Calculated properties

crystal & system & functional & remark & thermodynamic transition level ε(-1/-2) referenced to the valence band maximum of monoclinic HfO$_{2}$ [eV] \\
\hline
V_O near the m-HfO$_{2}$(001)/a-SiO$_{2}$ interface & z = 0.5 Å into m-HfO$_{2}$, with z = 0 at interface 2 & r²SCAN & one site in one model; one charge is only metastable; the same calculation in HSE06 missed its lab check & 4.96 \\